Simulation summary

Task: estimate the vdW-DF-cx result for vanadium tetrafluoride [P2$_1$/c, #14] (FM spin arrangement).
Answer: largest local magnetic moment (spin contribution) 0.972 μ_B

Task: estimate the HSE06 result for PuAl3 [Pm-3m] (+4.5% biaxial strain in the (001) plane, other dimensions held) (remark: doubtful: the result may have an error that comes from the set-up or the analysis).
Answer: largest local magnetic moment (spin contribution) 4.791 μ_B